Calculated properties

At the DFT-r2SCAN level, the (0 1 0) surface plane of orthorhombic Ti₄N (titanium nitride) in Cmmm shows a work function of 3.9 eV.
According to DFT-r2SCAN, rhombohedral Mn-Co-Al compound MnCo₂Al₄(011̄2) surface in R3̄m has a work function of 4.2 eV.
According to r2SCAN+rVV10, the (011̄2) surface plane of trigonal CaSc₂Te₃ (calcium scandium telluride) in P3̄m1 has a work function of 3.0 eV.
At the DFT-r2SCAN level, monoclinic Nd-Ir-Ag compound Nd₂IrAg(1 0 0) surface in P2₁/m shows a work function of 2.8 eV.
According to DFT-r2SCAN, cubic Ce-Ga compound Ce₃Ga(1 1 1) surface in Pm3̄m has a work function of 3.1 eV.
According to r2SCAN+rVV10, the (20-21) surface of Lu2Se in P63/mmc has a work function of 3.9 eV.
At the DFT-r2SCAN level, tetragonal Sr₂MnZn₂As₂O₂(1 0 3) surface in I4/mmm shows a work function of 2.0 eV.
According to r2SCAN+rVV10, the (303̄2) surface plane of hexagonal Sr₅Si₇ (strontium silicide) in P6̄2m has a work function of 3.1 eV.
According to r2SCAN+rVV10, orthorhombic Ca-Rh-Bi compound CaRhBi(2 0 1) surface in Pnma has a work function of 3.4 eV.
According to DFT-r2SCAN, the (110) surface of Ti2CN in P4/mmm has a work function of 3.5 eV.
According to DFT-r2SCAN, rhombohedral Ti-V compound Ti₄V₃(112̄0) surface in R3̄m has a work function of 4.3 eV.
At the DFT-r2SCAN level, cubic Ni-Sn compound Ni₃Sn₇(2 1 1) surface in Im3̄m (no spin) shows a work function of 4.3 eV.
At the DFT-r2SCAN level, zeta-phase Ta₄C₃(101̄7) surface shows a work function of 3.9 eV.
According to DFT-r2SCAN, the (112̄2) surface plane of hexagonal LuFe₄B (lutetium iron boride) in P6/mmm has a work function of 3.9 eV.
At the DFT-r2SCAN level, orthorhombic Sr-Ir-In compound SrIrIn₂(0 0 1) surface in Cmcm shows a work function of 3.8 eV.
At the DFT-r2SCAN level, the (0001) surface of ErNi3Al9 in R32 (no spin) shows a work function of 4.0 eV.